Computed values

layered hexagonal (held flat) ZnO with Na on 4.17% of the cation sites and Y on 4.17% of the cation sites (stress-free, one quasi-random Zn44Na2Y2O48 cell) was studied in r2SCAN+rVV10, where its effective coordination number of O equals 4.3 and its mean bond length around O equals 2.036 Å.
Within LDA on r2SCAN+rVV10 geometries, a freestanding (001)-oriented monoclinic ZrO2 (P21/c) thin film with a thickness of 6 cation layers ((2×1) slab cell, clean, 2 Lu-for-Zr substitution and 1 V_O per 54 Å² surface unit cell, dopants at the slab centre) (remark: not checked against measurements; the doped film is only metastable) is found to have a Lu solution energy with bixbyite Lu2O3 as source and monoclinic ZrO2 as sink of 0.421 eV per Lu and a magnitude of the change in the vacuum-level step ΔE_vac due to doping of 0.08 eV.
InMe3 adsorbed on α-cristobalite SiO2(101) with 4.9 Si-H per nm² (coverage 0.61 per nm², intact) was studied in r2SCAN+rVV10, where its shortest In(adsorbate)-O(surface) bond length equals 2.71 Å and its largest change in d(In–C) from the free to the adsorbed molecule equals 0.014 Å.
A Ga atom (bonded to 4 O; 3.52 Å from the defect) at an O vacancy holding one H (charge -1; as H on metal; the missing O was bonded to 1 In and 2 Ga; nearest metals In at 1.5 Å, Ga at 2.1 Å, Ga at 2.1 Å, In at 3.2 Å and Ga at 3.4 Å) in amorphous In-Ga oxide (In:Ga = 2:1) was studied in HSE06 on r2SCAN geometries (remark: such values missed their lab check; a learned potential made the glass; the structure isn't a minimum in HSE06; it may ionize in a larger cell; metals trap two of the electrons, and in HSE06 such forms are almost never as stable as charge +1; the sign means little, as η is near 1), where its NQCC C_Q for Ga-71 equals -22.4 MHz.
Within PBEsol on HSE06 geometries, the N–Ca complex (NO–CaY) in bixbyite Y2O3 (charge +1, spin 1/2, on the Y site with 6 O at a mean 2.28 Å, about C1 symmetry, nucleus: O with 4 Y at 2.27 to 2.33 Å, 2.89 Å from the atom with the most spin) is found to have a ¹⁷O isotropic hyperfine coupling constant of -2.94 MHz, an anisotropic ¹⁷O hyperfine coupling constant b (A∥ = a + 2b) of -3.97 MHz, a C_Q(¹⁷O) of -0.87 MHz and a Voronoi spin population of the atom of 0.024 electrons.
O vacancy with added F near the amorphous La2O3/amorphous SiO2 interface (within non-crystalline La2O3, 3.1 Å from interface no. 1) was studied in HSE06 hybrid DFT (remark: one site in one model; this method missed its lab check), where its isotropic 139La hyperfine parameter at the most spin-polarized atom in charge state 0 equals 154.8 MHz.
the reaction AlCpCl2* → AlCl2* + (Cp)* on Al-terminated NiAl(100) was studied in r2SCAN+rVV10//rev-vdW-DF2 (remark: the same calculation in rev-vdW-DF2 missed its lab check; the top lies below the separated reactants or products), where its apparent activation energy relative to the gas-phase reactant equals -3.27 eV.
Within DD-PBE0 on HSE06 geometries, the F–Zn complex (F_i–Zn_In) in bixbyite In2O3 (charge -1, spin 1/2, on the In site with 6 O at a mean 2.18 Å, about C1 symmetry, nucleus: In with 6 O at 2.13 to 2.27 Å, 2.27 Å from the atom with the most spin) is found to have a NQCC of ¹¹⁵In of 94.0 MHz and a Voronoi spin population of the atom of -0.004 electrons.
The F–Si complex (F_i–Si_Ga) in InGaZnO4 (indium gallium zinc oxide) (No. 10) (cation-ordered structure, total magnetic moment 2 μB for q = +2 and 1 μB for q = +1) was studied in DD-r2SCAN + one-dimensional multiphonon theory with HSE06 coupling (remark: the same atoms are lower as another defect; the pair isn't bound at some charges; other routes probably dominate; such values missed their lab check badly, and real capture can be far faster), where its direct multiphonon hole capture cross-section at 300 K, charge state +1 equals 3.5e-20 cm².
The recoil ejection of Hf(OH) from the surface of OH-covered a-HfO2 (6.7 per nm²) (Hf(OH) launched as a whole along the outward normal, its Hf having 6 bonds to surface O and lying 2.22 Å below the outermost atom, 1.19 nm² surface cell, T = 0 K) was studied in r2SCAN molecular dynamics (remark: not checked against measurements; a learned potential made the glass), where its estimated residual outward kinetic energy of Hf(OH)5 after escape, for a recoil energy of 15.52 eV equals 0.12 eV, its estimated residual outward kinetic energy of Hf(OH)5 after escape, for a recoil energy of 17.12 eV equals 2.15 eV and its estimated residual outward kinetic energy of Hf(OH)5 after escape, for a recoil energy of 28.54 eV equals 12.18 eV.
The vacancy–Cl complex (VW–ClSe) in 2H-WSe2 (No. 194) (2H polytype, at the measured lattice, charge 0, C1 but nearly Cs symmetry, atom: the defect's Cl, with 2 W as neighbours) was studied in r2SCAN meta-GGA (remark: the ground state's spin is unsure), where its W-Cl-W angle equals 82 deg.
Within ωB97X-D3(BJ), gaseous CoCp(C4H6)⁻ (doublet, rearranged, anion of: (butadiene)(cyclopentadienyl)cobalt) (remark: a ground state's spin is unsure) is found to have a q_Hirshfeld(Co) of 0.03 e and a net Hirshfeld spin population at the Co site of 1.16.
the reaction SiH3Cl* → SiH2Cl* + H* on Si-terminated PtSi(011) (axes b < a < c) precovered with 3.8 CH3 per nm² (cell cross-section 1.58 nm^2) was studied in RPBE//rev-vdW-DF2 (remark: any barrier to entering the layer is left out), where its apparent activation energy relative to the gas-phase reactant equals 0.39 eV.
Within HSE06 ΔSCF on r2SCAN+rVV10 geometries, a surface Zr atom (bonded to 6 O, and to N of the adsorbate; 1.3 Å below the adsorbate-free surface's top heavy atom) beside the adsorbed product of the step O-H* + O-Hf(NMe2)3* → (O)2Hf(NMe2)2* + HNMe2 (earlier: Hf(NMe2)4 binds at O-H and loses NMe2 as HNMe2) on OH-terminated m-ZrO2(-111) (4.5 bridging OH nm⁻²) (surface concentration Γ = 0.75 nm⁻²) (remark: its lab check passed, but had no case like this; its calibration, in a metal, may not carry over; the product may have lower forms; less sure for a transition metal in a compound) is found to have a Zr 3d5/2 binding energy (referenced to the vacuum level of the adsorbate-free surface, calibrated to one measured line) of 186.00 eV.
Within r2SCAN meta-GGA, interstitial Be in a-SiN:H with 20 at.% H (charge state 0, ground-state site in each structural model, averaged over models) (remark: not checked against measurements; the glass is a bond-switching model; the glass settled further in some cells; the guest binds to a flaw of the glass in some cells) is found to have a formation energy in the Be-rich limit (bulk Be reference) of -1.40 eV and a solution energy referenced to the isolated Be atom of -5.20 eV.
Sc randomly substituted for Al in ScAl intermetallic (No. 221) (defect concentration 12% on the Al sublattice, 6.1 per 100 sites overall, FM starting configuration) was studied in r2SCAN on PBEsol geometries (remark: this functional tends to overestimate metals' moments; relaxed without spin), where its electronic density of states at the Fermi energy, N(E_F) equals 0.56 states/(eV atom).
Within RPBE, Al/Os(0001) (single adatom) (remark: the same calculation in r2SCAN+rVV10 missed its lab check on barriers) is found to have an E_d (hopping, easiest direction) of 0.233 eV.
The reaction 1/2 O2(g) → O(surface) on initially bare Rh(111), after adsorbing 16.1 O per nm² (0.75 nm² cell) was studied in r2SCAN+rVV10 (remark: this method missed its lab check; r2SCAN+rVV10's magnetism here may be an artefact), where its average ΔE of reaction over the coverage range from zero to the present coverage equals -1.51 eV and its average ΔE of reaction over the coverage range from 12.1 per nm² to the present coverage equals -0.74 eV.
Within rev-vdW-DF2//r2SCAN+rVV10, the ligand transfer F* + CCl4 → Cl* + CFCl3, which hands Cl to the added Al atom (originally bonded to 5 F) on α-AlF3(01-12) + 1 AlF3 (1.92 nm^2 surface supercell) (remark: r2SCAN+rVV10 missed its lab check on barriers; a higher saddle may lie on the way; includes a rearrangement after desorption; the barrier may be largely the molecule's release from another site; the products lie above the transition state) is found to have an E_a,overall (largest rise from any state to a later one, incl. desorption) of 1.25 eV.
Within r2SCAN meta-GGA, carbon-doped BP (F-43m) with a dopant concentration of 6.7×10²⁰ atoms/cm³ (1.56% of the boron replaced) (periodic dopants in the neutral charge state, lattice vectors of the r2SCAN-relaxed undoped host, spin-orbit effects omitted) (remark: not checked against measurements) is found to have a VBM shift upon doping, with host-core alignment of -0.035 eV, a valence-band-edge spectral weight after doping of 99 %, a C contribution to the valence band maximum of 0.5 %, a ΔE_C on doping (host-core aligned) of -0.096 eV, a conduction-band-edge spectral weight after doping of 84 % and a carbon character of the conduction band edge of 3.4 %.
Within HSE06 on r2SCAN geometries, an extra Ni atom in amorphous AlN (mean over cells' lowest sites) (remark: not checked against measurements; a learned potential made the glass; charge or spin leaves the guest in some cells; inside a band) is found to have a transition level ε(+3/+2) measured from the VBM of -0.09 eV.
A Mn atom (in C7H9Mn; bonded to 5 C, and to Si of the surface) of the adsorbed product of the step Si-H* + Mn(EtCp)2 → Si-Mn(EtCp)* + EtCpH on Si(100)-(2×1), with one H on each dimer atom (coverage 0.85 per nm²) was studied in r2SCAN+rVV10 (remark: the product may have lower forms), where its Mn-C bond length (min) equals 2.29 Å, its distance from Mn to its farthest bonded C neighbor equals 2.35 Å, its Mn–Si(surf) bond length equals 2.45 Å and its z coordinate relative to the highest non-hydrogen atom of the slab without adsorbate equals 2.3 Å.
Within GGA-PBEsol, diffusion of the interstitial F along the Σ3 (112)[1-10] symmetric tilt grain boundary in L12 Al3Sc (remark: not checked against measurements) is found to have a diffusion barrier along [1-10] of 0.64 eV, a diffusion barrier along [11-1] of 1.12 eV, a lowest activation energy for migration along the boundary minus that in the bulk of 0.14 eV and a migration barrier in the easiest direction minus the bulk's, plus the segregation energy of -0.87 eV.
Within r2SCAN on r2SCAN+rVV10 geometries, a surface Co atom (bonded to 9 Co, and to Si of the adsorbate; level with the adsorbate-free surface's top heavy atom) beside reacted SiMe3(NHSiMe3) (split into C5H16NSi2 (on Co) and CH3 (on Co)) on clean Co(0001) surface (surface concentration Γ = 0.68 nm⁻²) (remark: other products may be lower) is found to have a net Bader charge of the cobalt atom in the ground state of -0.30 e, a Bader charge of Co with the core hole (hole charge included) of -0.33 e, a ground-state spin moment on the cobalt atom of 1.53 Bohr magnetons and a site-resolved Co spin moment after core-hole creation of 0.34 Bohr magnetons.